{"formula": "strontium uranium titanium sulfide (Sr2UTiS6)", "sg": "C2/m", "xc": "DFT-r2SCAN", "atomic volume [Å³/atom]": 24.0}
{"formula": "Li2CaAl2Ge2", "sg": "R-3m", "xc": "DFT-r2SCAN", "first-neighbor distance r(Al–Ge) [Å]": 2.59, "distance between nearest lithium atoms [Å]": 2.62, "first-neighbor distance r(Ca–Ge) [Å]": 3.10}
{"formula": "intermetallic Sc12Co6Zn", "sg": "Im-3", "xc": "DFT-r2SCAN", "net magnetic moment μ [Bohr magnetons per atom]": 0.04}
{"formula": "lead selenide (PbSe2)", "sg": "Pnnm", "xc": "r²SCAN+rVV10 shifted to the HSE06 gap", "refractive index for 589 nm light polarised parallel to the a-axis": 3.76, "b-axis refractive index at 589 nm": 2.06, "refractive index nc at 589 nm": 3.30}
{"formula": "Rb2Cu3PdF12", "sg": "R-3m", "xc": "r²SCAN+U", "net magnetic moment μ [Bohr magnetons per atom]": 0.00}
{"formula": "nickel boride (Ni2B)", "sg": "C2/m", "xc": "DFT-r2SCAN", "Vzz(B) [×10²¹ V/m²]": 0.19, "asymmetry parameter η of the B EFG tensor": 0.90, "modulus of the boron nuclear quadrupole coupling e²Qq/h [MHz]": 0.185, "highest nuclear quadrupole resonance frequency of boron [MHz]": 0.104}
{"formula": "TlScVCl6", "sg": "P-31c", "xc": "r²SCAN+SOC", "magnetocrystalline anisotropy K [MJ/m³]": -0.013, "anisotropy energy E_ani [meV per magnetic atom]": -0.021}
{"formula": "Y4Fe3C5", "sg": "C2/m", "xc": "DFT-r2SCAN", "n(Y 4d) per atom summed over filled states": 2.0, "barycentre of the filled part of the Y 4d band referenced to the Fermi energy [eV]": -2.69, "n(Fe 3d) per atom summed over filled states": 6.7, "barycentre of the filled part of the Fe 3d band referenced to the Fermi energy [eV]": -2.34, "n(C 2p) per atom summed over filled states": 3.3, "barycentre of the filled part of the C 2p band referenced to the Fermi energy [eV]": -4.67}
{"formula": "intermetallic Sr3ZnIn", "sg": "Cmcm", "xc": "DFT-r2SCAN", "hyperbolic spectral bandwidth Δ(ħω) [eV]": 0.00, "mean imaginary dielectric constant ε₂ due to interband transitions at wavelengths of 800 to 2500 nm": 37}
{"formula": "silver bismuth manganese chloride (AgBiMnCl6)", "sg": "P-31c", "xc": "r²SCAN+U+rVV10", "atomic volume [Å³/atom]": 25.3}
{"formula": "Ag4CuF6", "sg": "P4/mnc", "xc": "r²SCAN+U", "fully spin-polarised energy range at the top of the valence band [eV]": 0.01, "width of the fully spin-polarized energy window above the CBM [eV]": 0.11}
{"formula": "lithium nickel chromium selenide (LiNiCr4Se8)", "sg": "F-43m", "xc": "DFT-r2SCAN", "Js [T]": 0.38, "DOS spin polarization at EF [%]": 54}